Computed values

In5AlN3As3 (P3m1) ([0001]–[11-20] shear strain: +4.5%) was studied in hybrid DFT (HSE06), where its DOS within ~0.4 eV of EF equals 0.060 states/eV per atom.

ordered MoIn0.5Ga0.5O4 (Imm2) (external pressure of 7.5 GPa) was studied in DFT (r2SCAN), where its DOS within ~0.4 eV of EF equals 0.235 states/eV per atom, its spin polarization near EF equals 78.41 % and its largest local magnetic moment (spin contribution) equals 1.217 μ_B.